Within DFT-PBEsol, Y2AuAg3 [P4mm] is found to have an average DOS within approximately ±0.2 eV of the Fermi level of 0.389 states/eV per atom.
rhombohedral In$_3$Al$_2$P$_2$Bi$_3$ [R3m, no. 160] (on the lattice of In3Al2P2Sb3) was studied in DFT-PBEsol, where its average DOS within approximately ±0.2 eV of the Fermi level equals 0.139 states/eV per atom.
Within DFT (LDA), tetragonal Mg$_3$Sc$_4$Al [P4/mmm, no. 123] is found to have an average DOS within approximately ±0.2 eV of the Fermi level of 0.972 states/eV per atom.
Within DFT (LDA), orthorhombic MgPt$_5$ [Cmmm, no. 65] (+1.5% uniaxial strain along [100], other dimensions held) is found to have an average DOS within approximately ±0.2 eV of the Fermi level of 0.824 states/eV per atom.
Within DFT-HSE06, tetragonal NbRh$_2$Al [P4/mmm, no. 123] is found to have an average DOS within approximately ±0.2 eV of the Fermi level of 0.417 states/eV per atom, a mean Fermi velocity ⟨v$_F$⟩ of 7.225 10⁵ m/s, a G$_{VRH}$ of 115.8 GPa, a Young's modulus E in the Hill approximation of 298.5 GPa, a C$_{11}$ of 405.5 GPa and a C$_{12}$ of 135.5 GPa.
Within TM, orthorhombic Y$_2$HfIn$_2$ [Immm, no. 71] is found to have an average DOS within approximately ±0.2 eV of the Fermi level of 1.131 states/eV per atom.
Within DFT-PBEsol, orthorhombic W$_2$Mo$_4$RuAg [Pmmm, no. 47] is found to have an average DOS within approximately ±0.2 eV of the Fermi level of 1.076 states/eV per atom.
hexagonal Au$_3$Ni [P6$_3$/mmc, no. 194] was studied in DFT-r2SCAN, where its average DOS within approximately ±0.2 eV of the Fermi level equals 0.577 states/eV per atom.
orthorhombic HfPt$_5$ [Cmmm, no. 65] was studied in DFT-PBEsol, where its average DOS within approximately ±0.2 eV of the Fermi level equals 0.731 states/eV per atom, its G$_{VRH}$ equals 96.75 GPa, its Young's modulus E in the Hill approximation equals 258.3 GPa, its Poisson's ratio (Hill) equals 0.335, its polycrystalline longitudinal sound velocity equals 4.361 km s⁻¹ and its transverse acoustic velocity v$_T$ in polycrystalline form equals 2.174 km s⁻¹.
Within optB88-vdW, hexagonal ZrVAs$_2$ [P6$_3$mc, no. 186] (remark: not the ground state) is found to have an average DOS within approximately ±0.2 eV of the Fermi level of 0.989 states/eV per atom, a spin polarisation in the vicinity of the Fermi level of 52.08 % and a maximum local spin moment of 1.880 μ_B.
orthorhombic BaZnIn$_2$Ge [Imm2, no. 44] was studied in DFT-r2SCAN, where its average DOS within approximately ±0.2 eV of the Fermi level equals 0.263 states/eV per atom, its direction-averaged Drude plasma frequency equals 3.461 eV and its ⟨ρλ⟩ (orientational average) equals 29.74 10⁻¹⁶ Ω m².
orthorhombic MoPt$_5$ [Cmmm, no. 65] was studied in r2SCAN-L, where its average DOS within approximately ±0.2 eV of the Fermi level equals 1.112 states/eV per atom.